Computed values

Zr6CuP2 (space group P-62m, No. 189) was studied in r²SCAN, where its formation enthalpy equals -0.81 eV atom⁻¹.

Within MACE-MPA-0 (machine-learned potential), Mn3Fe4Co (space group P2/m, No. 10) is found to have a formation enthalpy of 0.06 eV atom⁻¹.

Within DFT-LDA, SrSc2FeO6 (space group R-3, No. 148) (remark: doubtful: it includes the strain energy of another functional's geometry) is found to have a formation enthalpy of -3.04 eV atom⁻¹.

Within GGA-PBEsol, TaC (space group Cmcm) is found to have a formation enthalpy of -0.28 eV atom⁻¹. Experiment gives TaC (NaCl-type, Fm-3m) a formation enthalpy of -140 kJ/mol.

Within r²SCAN, Ni3Ga (space group I4/mmm, No. 139) is found to have a formation enthalpy of -0.24 eV atom⁻¹.

Pb2Cu2Cr2TeS5 (space group Pm, No. 6) was studied in HSE, where its formation enthalpy equals -0.57 eV atom⁻¹.

Within r2SCAN-L, LiAg2PCl6 (space group R3) (remark: doubtful: it includes the strain energy of another functional's geometry) is found to have a formation enthalpy of -0.89 eV atom⁻¹.

Within HSE, VNi7 (space group Fm-3m, No. 225) (remark: doubtful) is found to have a formation enthalpy of -0.06 eV atom⁻¹.

TiPt6Sn (space group P4/mmm) was studied in r2SCAN+rVV10 (remark: doubtful: it includes the strain energy of another functional's geometry), where its formation enthalpy equals -0.69 eV atom⁻¹.

Nb5Ag3 (space group Cmm2, No. 35) was studied in MS0 (remark: doubtful: it includes the strain energy of another functional's geometry), where its formation enthalpy equals 0.08 eV atom⁻¹.

Within HSE, BaSeBr (space group Immm) is found to have a formation enthalpy of -2.04 eV atom⁻¹.

ordered In0.8Ga0.2N (space group I-4, No. 82) was studied in WC (remark: doubtful: it includes the strain energy of another functional's geometry), where its formation enthalpy equals -0.11 eV atom⁻¹.

Within N12, Co3GaAl2 (space group I4/mmm, No. 139) (ordering with I4/mmm symmetry, 56% of pairs unlike) is found to have a formation enthalpy of -0.66 eV atom⁻¹.

Within MS-PBEl, TaCoPt2Al4 (space group P4/mmm, No. 123) (remark: doubtful: it includes the strain energy of another functional's geometry) is found to have a formation enthalpy of -0.61 eV atom⁻¹.

TaV7 (space group I4/mmm, No. 139) was studied in PET-MAD-S 1.6 (machine-learned potential), where its formation enthalpy equals 0.01 eV atom⁻¹.

TaNbPtCo3 (space group R3m, No. 160) was studied in MACE-MPA-0 (machine-learned potential), where its formation enthalpy equals -0.25 eV atom⁻¹.

Within r²SCAN, Fe2Pt2PdMn2Ni (space group C2/m, No. 12) is found to have a formation enthalpy of -0.33 eV atom⁻¹.

Within GGA-PBEsol, TiZrNbN2 (space group R3m, No. 160) is found to have a formation enthalpy of -1.49 eV atom⁻¹.

Within GGA-PBEsol, Be2ZnCd5S8 (space group C2, No. 5) is found to have a formation enthalpy of -0.74 eV atom⁻¹.

Within rev-vdW-DF2, PuAl2 (space group Fd-3m, No. 227) (remark: not the ground state; doubtful: it includes the strain energy of another functional's geometry) is found to have a formation enthalpy of -0.45 eV atom⁻¹. In the lab, it shows a formation enthalpy of -141.9 kJ/mol, or -0.4902 eV/atom.

Within PBEsol+D3, Sr4Bi2Se (space group I4/mmm, No. 139) (remark: doubtful: it includes the strain energy of another functional's geometry) is found to have a formation enthalpy of -1.22 eV atom⁻¹.

Co5PtPdNi3 (space group Amm2, No. 38) was studied in HSE (remark: doubtful: it includes the strain energy of another functional's geometry), where its formation enthalpy equals -0.20 eV atom⁻¹.

Within r²SCAN, trinickel boride (Ni3B) (space group I-42m, No. 121) is found to have a formation enthalpy of -0.20 eV atom⁻¹. In the lab, Ni3B (orthorhombic, Pnma) shows a formation enthalpy of -88.9 kJ/mol, or -0.23 eV/atom (298 K).

Tl2LiAlH6 (space group Fm-3m, No. 225) was studied in LAK, where its formation enthalpy equals -0.02 eV atom⁻¹.

Hf4NiPd7Pb4 (space group P-43m, No. 215) was studied in GGA-PBEsol, where its formation enthalpy equals -0.44 eV atom⁻¹.

Within vdW-DF2, Ga3BN2P2 (space group P3m1) is found to have a formation enthalpy of -0.17 eV atom⁻¹.

InGa3Se4Te2 (space group Cm, No. 8) was studied in GGA-PBEsol, where its formation enthalpy equals -0.43 eV atom⁻¹.

Zr5Al2Si3 (space group R-3m, No. 166) was studied in HSE, where its formation enthalpy equals -0.51 eV atom⁻¹.

ZnPb4S3Se2 (space group I4/mmm, No. 139) was studied in GGA-PBEsol, where its formation enthalpy equals -0.48 eV atom⁻¹.

Within r²SCAN, TiRuPd2Si5 (space group P3m1, No. 156) is found to have a formation enthalpy of -0.34 eV atom⁻¹.

Within SCAN, vanadyl molybdate (VMoO5) (space group P4/n, No. 85) (remark: doubtful: it includes the strain energy of another functional's geometry) is found to have a formation enthalpy of -2.36 eV atom⁻¹.

Within mBEEF, WTaCo3Ir (space group R3m) (remark: doubtful: it includes the strain energy of another functional's geometry) is found to have a formation enthalpy of -0.08 eV atom⁻¹.